Calculated properties

Formula; Symmetry; Theory; Computed energy band gap [eV]
V3Mo; Fm-3m; r2SCAN+SOC; 0.00
GaIn₃As₂PSb; Cm, No. 8; HSE12s; 0.48